Simulation summary

tetragonal La2ThAlC (P4/mmm) was studied in DFT-PBEsol, where its heat of formation equals -0.17 eV atom⁻¹. The (10-14) surface of NdAlO3 (R-3c) (slab: large) was studied in the study of adsorption in HSE06+D4 (starting from r2SCAN's structures), where its E_ads of OH (HSE06+D4) equals 1.13 eV.